Calculations on Cs2AgAuCl6 (I4/mmm) with HSE06 hybrid DFT yield a theoretical largest energy gap near the Fermi level of 1.992 eV and a theoretical E_LUMO − E_HOMO of 1.492 eV.

With DD-RSH-CAM, we obtain for Se_S (next to 2 Cd and 2 Zn) in CdZnS2 (I-4m2) (substitution level 1/16) a theoretical largest energy gap near the Fermi level of 2.974 eV and a theoretical E_LUMO − E_HOMO of 2.974 eV.

With HSE06 hybrid DFT, we obtain for SnGe5Si8 (Cm) a theoretical largest energy gap near the Fermi level of 0.740 eV and a theoretical E_LUMO − E_HOMO of 0.740 eV.

As measured, undoped BaSi2 (orthorhombic) has a band gap of 1.3 eV (polycrystal, resistivity vs temperature). With HSE06 hybrid DFT, we obtain for Na_Si in SrSi2-type barium disilicide (substitution level 1/16) a theoretical largest energy gap near the Fermi level of 0.431 eV and a theoretical E_LUMO − E_HOMO of 0.000 eV.

With B1WC, we obtain for neutral Sb_Al (next to 4 P) in In3Al2P3Sb2 (Cm) (30-atom supercell) a theoretical largest energy gap near the Fermi level of 0.395 eV and a theoretical E_LUMO − E_HOMO of 0.395 eV.

Experimentally, SiO2 (quartz, P3121) has a band gap of 9.0 eV (approximate). Calculations on SiO2 (I-42d) with DD-r2SCANH yield a theoretical largest energy gap near the Fermi level of 10.81 eV and a theoretical E_LUMO − E_HOMO of 10.81 eV.

With rev-vdW-DF2, we obtain for SrScPO (Pmc21) a theoretical largest energy gap near the Fermi level of 1.340 eV and a theoretical E_LUMO − E_HOMO of 1.340 eV.

Calculations on Al_Ge in Ti2GeO6 (C2/c) (substitution level 1/4) with DFT (PBEsol) yield a theoretical largest energy gap near the Fermi level of 3.693 eV and a theoretical E_LUMO − E_HOMO of 0.000 eV.